1. ZnHg<sub>2</sub>S<sub>3</sub> (space group Cmc2<sub>1</sub>, no. 36), (010) face, t<sub>film</sub> = 7.0 Å: HSE06 ionization potential 6.22 eV
2. MoZnN<sub>2</sub> (space group P6<sub>3</sub>mc, no. 186), (11-20) face, t<sub>film</sub> = 5.8 Å: r2SCAN+SOC ionization potential 3.79 eV
3. TaLi<sub>3</sub>O<sub>4</sub> (space group C2/m, no. 12), (010) face, t<sub>film</sub> = 4.6 Å: HISS+SOC ionization potential 7.41 eV
4. ordered MoS<sub>1.25</sub>Se<sub>0.5</sub>Te<sub>0.25</sub>, point defect V<sub>Se</sub><sup>0</sup> (site 2 of 2) in a sheet, 36 atoms/cell: SOGGA (remark: doubtful) ionization potential 5.23 eV
5. IrTaO<sub>4</sub> (space group C2/m, no. 12), (100) face, t<sub>film</sub> = 17.8 Å: HSE06 ionization potential 7.24 eV
6. In4GaP4As (space group Imm2), (010) surface, 4.1 Å film: AM05 ionization potential 5.11 eV
7. ScRbS<sub>2</sub> (space group R-3m, no. 166), (11-20) face, t<sub>film</sub> = 9.5 Å: r2SCAN+D3(BJ)-ATM ionization potential 4.41 eV
8. Ga<sub>5</sub>N<sub>2</sub>PAs<sub>2</sub> (space group R3m, no. 160), (11-20) face, t<sub>film</sub> = 3.6 Å: r2SCAN ionization potential 5.78 eV
9. MgGeN<sub>2</sub> (space group I-42d, no. 122), (110) face, t<sub>film</sub> = 5.0 Å: HSE06 ionization potential 5.82 eV
10. AlGa<sub>2</sub>Sb<sub>3</sub> (space group P6<sub>3</sub>mc, no. 186), (10-10) face, t<sub>film</sub> = 7.5 Å: PBEsol ionization potential 4.67 eV
11. Bi<sub>2</sub>Sb<sub>4</sub>S<sub>4</sub>Te<sub>5</sub>, point defect Sn<sub>Bi</sub> (next to 2 S and 4 Te) in a sheet, 1/4 substitution: HSE06 (remark: doubtful) ionization potential 5.22 eV
12. Rb2Cd2OSe2 (space group C2/m), (010) surface, 8.5 Å film: r2SCAN+D4 ionization potential 4.63 eV
13. RhSbSe<sub>4</sub> (space group C2/m, no. 12), free-standing 2D crystal, thickness 1 layer: N12 ionization potential 5.28 eV
14. FeNaGe<sub>2</sub>O<sub>6</sub> (space group C2/c, no. 15), (110) face, t<sub>film</sub> = 13.1 Å: HISS (remark: not the ground state) ionization potential 8.83 eV
15. SnSe<sub>2</sub>, free-standing 2D crystal: r2SCAN ionization potential 6.37 eV
16. MgPb4S4Se (space group C2/m), (110) surface, 11.6 Å film: TASK ionization potential 4.78 eV
17. ThCaI<sub>6</sub> (space group C2/m, no. 12), free-standing 2D crystal, 2 ML: HSE06+D3(BJ) ionization potential 7.07 eV
18. SnCu<sub>2</sub>Tl<sub>2</sub>Se<sub>4</sub> (space group Fmm2, no. 42), (110) face, t<sub>film</sub> = 4.0 Å: PBEsol ionization potential 5.08 eV
19. CoScH<sub>3</sub> (space group Cmcm, no. 63), (100) face, t<sub>film</sub> = 3.4 Å: PBEsol ionization potential 2.95 eV
20. PdLa<sub>2</sub>O<sub>2</sub> (space group I4/mmm, no. 139), (100) face, t<sub>film</sub> = 7.9 Å: LDA ionization potential 3.03 eV
21. Ba2Cu2Cd2S5 (space group C2/m), (100) surface, 13.2 Å film: PBEsol ionization potential 3.80 eV
22. In<sub>2</sub>BaTe<sub>4</sub> (space group I422, no. 97), (100) face, t<sub>film</sub> = 16.9 Å: r2SCAN ionization potential 5.71 eV
23. InAl3As2Sb2 (space group R3m), (11-20) surface, 8.5 Å film: HSE06 ionization potential 5.39 eV
24. Zn<sub>5</sub>MgO<sub>6</sub> (space group C2/m, no. 12), (100) face, t<sub>film</sub> = 6.4 Å: HISS ionization potential 6.24 eV
25. Ca2CdSb2 (space group Cmc21), (100) surface, 9.2 Å film: r2SCAN ionization potential 4.20 eV
26. AlAg<sub>2</sub>BSe<sub>4</sub> (space group I-4, no. 82), (100) face, t<sub>film</sub> = 8.6 Å: r2SCAN ionization potential 5.66 eV
27. ZnNaRbS<sub>2</sub> (space group C2/c, no. 15), (100) face, t<sub>film</sub> = 10.1 Å: r2SCAN ionization potential 4.97 eV
28. ordered Mg<sub>0.5</sub>Zn<sub>0.5</sub>Sn<sub>2</sub>O<sub>3</sub>, point defect Mg<sub>Sn</sub><sup>0</sup> (site 3 of 4) in a sheet, 36 atoms/cell: HSE06 (remark: doubtful) ionization potential 5.59 eV
29. ZrYSe<sub>3</sub> (space group P2<sub>1</sub>/m, no. 11), (010) face, t<sub>film</sub> = 3.8 Å: HSE06 ionization potential 4.67 eV
30. CrAgSrTe<sub>3</sub> (space group P2<sub>1</sub>/m, no. 11), (010) face, t<sub>film</sub> = 8.4 Å: r2SCAN ionization potential 4.67 eV
31. Al<sub>2</sub>Ga<sub>2</sub>NP<sub>3</sub> (space group Cm, no. 8), (010) face, t<sub>film</sub> = 9.1 Å: HSE06 ionization potential 5.85 eV
32. GeSiC (space group I4<sub>1</sub>md, no. 109), (110) face, t<sub>film</sub> = 7.1 Å: r2SCAN ionization potential 5.33 eV